DFT results

When Ag randomly substituted for Al in AlNi (Pm-3m) (6.1 per 100 lattice sites, or 12% of the Al sites, atoms at rest, averaged over directions) is calculated with r²SCAN + Kubo-Greenwood on PBEsol geometries, the residual resistivity is 10.5 μΩ cm and the residual resistivity per defect concentration is 1.7 μΩ cm per % of sites.
We ran PBEsol + Kubo-Greenwood on randomly distributed C interstitials in AlTi (P4/mmm) (5.9 per 100 lattice sites, atoms at rest, averaged over directions) (remark: not checked against measurements) and found that its residual resistivity is 44.0 μΩ cm and its residual resistivity per defect concentration is 7.5 μΩ cm per % of sites.